DFT results

Calculations on the surface step Ir(chd)* + O* → Ir(cyclo[CH₂CHCHCHCHCH])* + OH* on the Ir(100) surface (chd: 1,3-cyclohexadiene) with harmonic transition-state theory on r2SCAN+rVV10//rev-vdW-DF2 (remark: the same calculation in rev-vdW-DF2 missed its lab check on barriers) yield a log10(kf/s⁻¹) at 200 °C, per site at unit coverages of 4.7, a log10(kf/s⁻¹) at 300 °C, per site at unit coverages of 6.1, a log10(kf/s⁻¹) at 400 °C, per site at unit coverages of 7.1 and a log10(k_rev/s⁻¹) at 300 °C, per site at unit coverages of 1.7. Calculations on the loss of one Cl atom from adsorbed RuCl₂(CO)₃ to the Ru(0001) surface, leaving RuCl(CO)₃* and Cl*, at an oxygen precoverage of 7.9 atoms per nm² (simulation cell of 1.02 nm² in the surface plane) with harmonic transition-state theory on r2SCAN+rVV10//rev-vdW-DF2 (remark: the same calculation in rev-vdW-DF2 missed its lab check on clean surfaces' barriers; the barrier may be too high, as the path starts above the reactants' lowest state; may be too fast, as any rise to the separated fragments isn't counted) yield a log10(kf/s⁻¹) at 200 °C of 3.5, a log10(kf/s⁻¹) at 300 °C of 5.1, a log10(kf/s⁻¹) at 400 °C of 6.1 and a log₁₀ of the reaction probability per gas-surface collision at 300 °C, without blocking by the layer of 0.0. Calculations on CH₃OH(a) → CH₃(a) + OH(a) on Mo(321) precovered with 2.7 × 10¹⁴ CH₂CHCH₂/cm² (simulation cell of 1.11 nm² in the surface plane) with harmonic transition-state theory on rev-vdW-DF2 (remark: this method missed its lab check on clean surfaces' barriers; a structure isn't fully relaxed) yield a log10(kf/s⁻¹) at 200 °C of 7.2, a log10(kf/s⁻¹) at 300 °C of 8.6, a log10(kf/s⁻¹) at 400 °C of 9.6 and a log10(k_rev/s⁻¹) at 300 °C, per site at unit coverages of -10.7.